* rhombohedral As2HfMg (11-20) surface (R-3m), 7.6 Å film: r2SCAN+D3(BJ) conduction band minimum below the vacuum level 4.09 eV
* β-cristobalite-type GeO2 (I-42d), (110) surface, 5.4 Å film: DFT-r2SCAN conduction band minimum below the vacuum level 5.41 eV
* rhombohedral CsS2Tb (11-20) surface (R-3m), 6.1 Å film: DFT-PBEsol conduction band minimum below the vacuum level 3.07 eV
* rhombohedral B2PSb (11-20) surface (R3m), 8.6 Å film: rev-vdW-DF2 conduction band minimum below the vacuum level 4.90 eV
* h-BN (P63/mmc), sheet, 1 layer: r2SCAN+rVV10 conduction band minimum below the vacuum level 0.86 eV; vs measured: BN (cubic, F-43m): electron affinity = -0.3 eV
* monoclinic PbSSeSn (010) surface (Cm), 10.6 Å film: DFT-r2SCAN conduction band minimum below the vacuum level 3.95 eV
* trigonal CsF6FeGa (11-20) surface (P312), 5.4 Å film: DFT-HSE06 conduction band minimum below the vacuum level 1.60 eV
* BaCaCdSb2 (Cmc21), (100) surface, 9.4 Å film: DFT (LDA) conduction band minimum below the vacuum level 3.29 eV
* trigonal Cs3K2RbSb2 (11-20) surface (P3m1), 15.4 Å film: DFT (LDA) conduction band minimum below the vacuum level 1.64 eV
* monoclinic AsCsH (010) surface (C2/m), 14.1 Å film: MS0 conduction band minimum below the vacuum level 1.96 eV
* Cs2SeCl6 (Fm-3m), (110) surface, 7.3 Å film: HSE12s conduction band minimum below the vacuum level 3.48 eV
* orthorhombic CsHg2InSe4 (001) surface (I222), 13.8 Å film: DFT-r2SCAN conduction band minimum below the vacuum level 3.92 eV
* tetragonal Pb4SeSnTe4 (110) surface (I4mm), 6.4 Å film: DFT-PBEsol conduction band minimum below the vacuum level 3.53 eV
* monoclinic S4ScTa (P2/m), freestanding sheet, 3 layers: r2SCAN+D3(BJ) conduction band minimum below the vacuum level 6.00 eV
* Ba3In2O4S2 (I4/mmm), (101) surface, 4.2 Å film: DFT-r2SCAN conduction band minimum below the vacuum level 3.58 eV
* Ca3InN3 (Cmcm), (001) surface, 7.5 Å film: DFT-r2SCAN conduction band minimum below the vacuum level 3.01 eV
* AsCdCs, (100)-oriented slab, about 9 Å thick (on the ordered crystal's own axes), with P for the outermost As: HISS conduction band minimum below the vacuum level 1.95 eV
* monoclinic Ag2Ba2S2Se (001) surface (C2/m), 5.9 Å film: r2SCAN+SOC conduction band minimum below the vacuum level 2.38 eV
* cubic Cs2H6IrK (110) surface (Fm-3m), 12.4 Å film: DFT-PBEsol conduction band minimum below the vacuum level 1.47 eV
* trigonal Ba2F6Mg (10-10) surface (P-3m1), 9.9 Å film: r2SCAN+SOC conduction band minimum below the vacuum level 0.30 eV
* K3OBr (P4/mbm), (100) surface, 10.9 Å film: DFT-r2SCAN conduction band minimum below the vacuum level 0.64 eV
* monoclinic Ba2Li3N4Nb (001) surface (C2/c), 9.6 Å film: optB88-vdW conduction band minimum below the vacuum level 1.75 eV
* monoclinic PbTe4Y2 (001) surface (C2/m), 6.8 Å film: DFT-PBEsol conduction band minimum below the vacuum level 5.11 eV
* Fr2PdH6 (Fm-3m), (110) surface, 12.8 Å film: DFT-HSE06 conduction band minimum below the vacuum level 1.23 eV